r²SCAN+rVV10 gives Sr2CuO2Br2 [I4/mmm] a vibrational free energy F_vib at T = 50 K of 37 meV per atom, a vibrational free energy F_vib at T = 100 K of 33 meV per atom, a vibrational free energy F_vib at T = 200 K of 15 meV per atom, a vibrational free energy F_vib at T = 298 K of -12 meV per atom, a vibrational free energy F_vib at T = 600 K of -140 meV per atom and a vibrational free energy F_vib at T = 1000 K of -367 meV per atom. r²SCAN+U gives rutile vanadium dioxide [P42/mnm] a vibrational free energy F_vib at T = 50 K of 71 meV per atom, a vibrational free energy F_vib at T = 100 K of 70 meV per atom, a vibrational free energy F_vib at T = 200 K of 64 meV per atom, a vibrational free energy F_vib at T = 298 K of 50 meV per atom, a vibrational free energy F_vib at T = 600 K of -26 meV per atom and a vibrational free energy F_vib at T = 1000 K of -182 meV per atom. DFT-r2SCAN gives SrTb2O4 [Pnma] a vibrational free energy F_vib at T = 50 K of 51 meV per atom, a vibrational free energy F_vib at T = 100 K of 48 meV per atom, a vibrational free energy F_vib at T = 200 K of 36 meV per atom, a vibrational free energy F_vib at T = 298 K of 15 meV per atom, a vibrational free energy F_vib at T = 600 K of -89 meV per atom and a vibrational free energy F_vib at T = 1000 K of -285 meV per atom. r²SCAN+U gives Ni3(AsO4)2 (nickel arsenate) [P-1] a vibrational free energy F_vib at T = 50 K of 73 meV per atom, a vibrational free energy F_vib at T = 100 K of 72 meV per atom, a vibrational free energy F_vib at T = 200 K of 64 meV per atom, a vibrational free energy F_vib at T = 298 K of 49 meV per atom, a vibrational free energy F_vib at T = 600 K of -33 meV per atom and a vibrational free energy F_vib at T = 1000 K of -195 meV per atom. DFT-r2SCAN predicts that Ca2TiSn2O8 [C2/m] has a vibrational free energy F_vib at T = 50 K of 65 meV per atom, a vibrational free energy F_vib at T = 100 K of 64 meV per atom, a vibrational free energy F_vib at T = 200 K of 56 meV per atom, a vibrational free energy F_vib at T = 298 K of 40 meV per atom, a vibrational free energy F_vib at T = 600 K of -44 meV per atom and a vibrational free energy F_vib at T = 1000 K of -211 meV per atom. r²SCAN+rVV10 gives ZnInAlTe2Se2 [P1] a vibrational free energy F_vib at T = 50 K of 27 meV per atom, a vibrational free energy F_vib at T = 100 K of 21 meV per atom, a vibrational free energy F_vib at T = 200 K of -2 meV per atom, a vibrational free energy F_vib at T = 298 K of -37 meV per atom, a vibrational free energy F_vib at T = 600 K of -187 meV per atom and a vibrational free energy F_vib at T = 1000 K of -444 meV per atom. DFT-r2SCAN predicts that Rh(SO4)F [P-1] has a vibrational free energy F_vib at T = 50 K of 91 meV per atom, a vibrational free energy F_vib at T = 100 K of 90 meV per atom, a vibrational free energy F_vib at T = 200 K of 83 meV per atom, a vibrational free energy F_vib at T = 298 K of 70 meV per atom, a vibrational free energy F_vib at T = 600 K of -2 meV per atom and a vibrational free energy F_vib at T = 1000 K of -149 meV per atom. DFT-r2SCAN predicts that NdZnAsO [P4/nmm] has a vibrational free energy F_vib at T = 50 K of 38 meV per atom, a vibrational free energy F_vib at T = 100 K of 34 meV per atom, a vibrational free energy F_vib at T = 200 K of 16 meV per atom, a vibrational free energy F_vib at T = 298 K of -12 meV per atom, a vibrational free energy F_vib at T = 600 K of -140 meV per atom and a vibrational free energy F_vib at T = 1000 K of -367 meV per atom.